Crystal & Space group & Functional & Remark & Highest-frequency Γ mode without LO–TO splitting [cm-1] \\
\hline
Ru2CuAl3 & Cmmm, orthorhombic & MACE-MPA-0 (machine-learned potential) & without LO-TO splitting & 374 \\